Compound & Symmetry & Theory & Remark & Formation energy referenced to the P42/mnm phases of BeO and BeTe [meV atom⁻¹] \\
\hline
Be$_{4}$TeO$_{3}$ & No. 38 & r2SCAN meta-GGA & doubtful: the cell and its end members may not have kept one structure & 663.7 \\